Simulation summary

Within r²SCAN, ordered Hf0.5Zr0.5O2 (space group R-3m, #166) (at the lattice parameters of HfTiO4) is found to have an average distance from each atom to its closest neighbor of 2.118 Å and an average nearest-neighbor distance at the 8-coordinate Zr site of 2.139 Å.
SrPbPI (space group R3m, #160) was studied in GGA-PBEsol, where its theoretical band gap Eg equals 1.49 eV.